NO_ads → N_ads + O_ads on the (111) surface of nickel
functional: r²SCAN+rVV10//rev-vdW-DF2
remark: not checked against measurements
Δ_rE for separately adsorbed species: -1.31 eV

decomposition of surface-bound Ti(C2H4)I3 to surface-bound TiI3 and C2H4 on aluminum-terminated Al3Ti(110)
functional: rev-vdW-DF2
remark: this method missed its lab check; the program warned about an electronic state
activation barrier relative to the adsorbed reactant: 0.41 eV

polar orthorhombic (Pca21) HfO2 with Sc on 6.25% of the cation sites, compensating vacancies on 1.56% of the O sites and uncompensated vacancies on 3.12% of the O sites, stress-free, one quasi-random Hf30Sc2O61 cell
functional: r²SCAN+rVV10
cell volume per cation: 32.99 Å^3
mean anion polar displacement (fluorite reference): 0.279 Å

cubic rhodium (Fm-3m, cubic), substitutional-interstitial Al-C pair (Al on the Rh site), 108-atom host supercell
functional: PBEsol on rescaled r²SCAN geometries
remark: not checked against measurements; only an order of magnitude, with no vibrational entropy
common logarithm of the equilibrium pair formation constant at 100 °C (pairs over the product of unbound solutes, each normalised per host atom, at infinite dilution): 2.7
common logarithm of the equilibrium pair formation constant at 400 °C (pairs over the product of unbound solutes, each normalised per host atom, at infinite dilution): 2.1

Ge(100)(2×1) with two Cl atoms per dimer (one on each Ge), etch step (*Ge)2(*GeCl)GeCl + HF(g) → (*Ge)2(*GeCl)GeF + HCl(g) (HF replacing Cl), simulation cell of 1.28 nm²
functional: HSE06-D3(BJ)//r²SCAN+rVV10 with a ωB97M-V cluster correction
remark: r2SCAN+rVV10 missed its lab check on barriers
activation barrier relative to the adsorbed reactants: 1.12 eV
transition-state energy relative to the separated reactants: 0.86 eV
backward activation energy E_a,b (adsorbed products as reference): 0.61 eV
overall activation barrier including desorption (largest uphill energy difference from any state to a later one): 1.12 eV

OH-covered a-SiO2 with 4.1 OH nm⁻², reaction OH* + aniline → NHPh* + H2O (surface group's replacement), A = 1.45 nm² per surface cell
functional: r²SCAN+rVV10
remark: one patch of a glass that a learned potential made
length of the newly formed Si-N bond in the product: 1.72 Å
length of the newly formed H-O bond in the product: 0.99 Å

wurtzite-structure GaN containing 8.33 at.% strontium and 8.33 at.% zirconium relative to total cations, cell relaxed to zero stress, single Ga40Sr4Zr4N48 SQS, lowest-energy polarization inversion path found with no imposed uniformity, 48 f.u.
functional: r²SCAN+rVV10
volume per cation site (TS): 25.01 Å^3
c/a ratio at the transition state: 1.612
theoretical electronic band gap (at the transition state): 1.82 eV

antipolar orthorhombic (Pbca) HfO2 with La on 12.5% of the cation sites, Ge on 6.25% of the cation sites and compensating vacancies on 3.12% of the O sites, stress-free, one quasi-random Hf26La4Ge2O62 cell
functional: r²SCAN+rVV10
remark: not checked against measurements; the polar phase is strongly distorted
relative energy (polar Pca2_1 phase = 0): -3.0 meV per formula unit

an isolated pair of neutral N and Cl atoms, lowest electronic state found
functional: scalar-relativistic r²SCAN
highest occupied molecular orbital energy at a separation of 0.1 Å: -2.96 eV
highest occupied molecular orbital energy at a separation of 0.125 Å: -3.02 eV
highest occupied molecular orbital energy at a separation of 0.15 Å: -1.60 eV
highest occupied molecular orbital energy at a separation of 0.2 Å: -3.38 eV
highest occupied molecular orbital energy at a separation of 0.25 Å: -4.64 eV
highest occupied molecular orbital energy at a separation of 0.3 Å: -5.05 eV

ZrP2 (Pnma), r2SCAN structure, axes b < a < c
functional: PBEsol + Boltzmann transport with a constant mean free path
remark: the same calculation in r2SCAN missed its lab check; the mean Hall coefficient's sign depends on the scattering that is assumed; so anisotropic that a polycrystal's value can lie far from the mean
Hall carrier concentration n_H at 295 K (from the magnitude of the mean R_H): 0.739 ×10²² cm⁻³
Hall mobility at 295 K normalized to a 1 nm mean free path: 1.54 cm²/Vs

[SnF3(OH)2(H2O)]⁻ dissolved in water, octahedral, S = 0
functional: B3LYP-D4/C-PCM with 12 explicit outer waters
d_avg(Sn–F): 2.036 Å
mean Sn–O(hydroxido) bond length: 2.024 Å
average Sn–OH₂ bond length: 2.160 Å
number of H-bonds donated by the solute to the outer waters: 4
number of H-bonds accepted by the solute from the outer waters: 8

otherwise clean Si0.5Ge0.5(001)-(2×1) coherently strained to Si (−2.0% strain), reaction SiH2CH3* → SiH2* + CH3* (decomposition of an adsorbed fragment; the group's CH3 moves to a surface Si atom that is three or more bonds from its site, and its Si atom bonds to a surface Ge atom that is two bonds from its site) at the two atoms of one dimer (Si-SiH2CH3 and Si-H), A = 2.36 nm² per surface cell
functional: rev-vdW-DF2//r²SCAN+rVV10
remark: not checked against measurements; a state with two lone dangling bonds may have a lower, spin-polarized form; one random arrangement of the alloy
reaction energy: 0.12 eV

cobalt disilicide, open [11-2] step on the (111) surface, fluorite structure, unreconstructed, terrace ending in a whole Si-Co-Si layer, one layer high, from the vicinal (375) surface with terraces 9.4 Å wide, third lowest-energy edge termination in PBEsol at midway chemical potentials, whose least coordinated atom is Co with 4 neighbours, with 1 fewer Si atom per period than the crystal and its terraces would have, mean over the Co atoms with 7 neighbours within 2.76 Å
functional: GGA-PBEsol
z − z_bulk (z along the outward normal of the vicinal surface): 0.04 Å
mean bond strain with respect to the bulk crystal: -0.3 %
centre of the occupied d band (ε_d − E_F): -2.18 eV

a-Si3N4, one Kr atom, at the diffusion-path bottleneck for a single cell, surrounding ring of 5 Si and 5 N, nearest atom of the undisturbed glass 1.85 Å from the centre, closest gas–glass pair Kr–Si at 2.23 Å
functional: PBE0-D3(BJ) on r²SCAN+rVV10 geometries
remark: not checked against measurements; a learned potential made the glass; bonds of the glass change; a lower path may be missing
permeation barrier (highest point on the lowest-barrier path through the glass, relative to the free gas): 10.1 eV
diffusion activation energy E_D (maximum along the most favourable pathway through the glass, measured from the most stable site): 6.87 eV

Co (0001), bare, H2O adsorbed on a full inhibitor layer of aniline (bound by aniline → C6H6N* + ½ H2; 2.0 per nm²), lateral cell area 1.47 nm², under 10 Pa of gas
functional: transition-state theory on r²SCAN+rVV10
remark: this method missed its lab check on layers' densities and losses; includes a rearrangement of the surface
common logarithm of the fraction of sites occupied by the intact molecule at equilibrium at 250 °C, disregarding reactions: -4.0

Br in place of one Mo atom 5.0 Å below the Si-terminated tetragonal MoSi2(112) surface
functional: RPBE on rescaled rev-vdW-DF2 geometries
remark: the same calculation in rev-vdW-DF2 missed its lab check on pure metals; metastable, as a structure with a displaced host atom lies lower
substitution energy of Br for Mo (Br referenced to gas-phase HBr minus ½ H2, Mo to solid Mo): 7.78 eV